Task: estimate the DFT-LDA result for hexagonal Cs3Cl2Br (space group P-6m2) (+1.6% uniaxial strain along [0001]).
Answer: electron effective mass 0.39 electron masses

Task: estimate the DFT-LDA result for orthorhombic BaIn2B2O7 (space group Cmcm).
Answer: electron effective mass 0.43 electron masses

Q: What does r2SCAN+D3(BJ) give for Hf3Br2Cl4 (space group P3m1) (-2.25% biaxial strain in the (0001) plane)?
A: The electron effective mass is 0.53 electron masses.

Q: What does WC give for hexagonal RbSc2TlSe4 (rubidium scandium thallium selenide) (space group P-6m2)?
A: The electron effective mass is 0.79 electron masses.

Q: What does GGA-PBEsol give for trigonal SrPb2Te3 (strontium lead telluride) (space group P-3m1) (on the lattice of SrSn2Te3)?
A: The electron effective mass is 0.16 electron masses.

Q: What does HSE06+D3 give for triclinic C14H12Br4 (space group P-1) (at 1.5 GPa)?
A: The electron effective mass is 0.92 electron masses.

Task: estimate the GGA-PBEsol result for triclinic TlC4O2F2 (space group P-1) (-0.75% uniaxial strain along [010]).
Answer: electron effective mass 1.38 electron masses

Q: What does rVV10 give for triclinic C6H6N4O2 (space group P-1) (at 6 GPa) (remark: doubtful: the cell isn't fully relaxed)?
A: The electron effective mass is 2.15 electron masses.

Q: What does HSE06 hybrid DFT give for K2Al2S3Te (space group C2) (on the lattice of Ag2Al2S3Te)?
A: The electron effective mass is 0.52 electron masses.

Q: What does HSE06 hybrid DFT give for trigonal Cd3Zn5S4Se4 (space group P3m1) (at 4 GPa)?
A: The electron effective mass is 0.17 electron masses.

Q: What does SOGGA give for Sr2HfPtO6 (space group C2/m) (at 20 GPa)?
A: The electron effective mass is 0.47 electron masses.

Task: estimate the r2SCAN+SOC result for BaYO6I (space group P312).
Answer: electron effective mass 0.62 electron masses

Task: estimate the GGA-PBEsol result for Cs2SnF4I2 (space group I4/mmm).
Answer: electron effective mass 0.47 electron masses

Q: What does HSE06+D3 give for monoclinic C10H8N6 (space group P2_1)?
A: The electron effective mass is 3.31 electron masses.

Task: estimate the rVV10 result for triclinic C22H8S6 (space group P-1) (remark: doubtful).
Answer: electron effective mass 7.82 electron masses

Task: estimate the SCC-DFTB+LJ (tight binding) result for C22H12S2 (space group P21) (at 4 GPa) (remark: doubtful).
Answer: electron effective mass 5.07 electron masses